Computed values

With HSE06+D3(BJ), we obtain for a nanosheet of Bi1 Hf1 Te1 a calculated band gap of 0.00 eV.

With HSE06 hybrid DFT, we obtain for hexagonal Ge1 Hf1 Ru1 in P-6m2 a calculated band gap of 0.00 eV.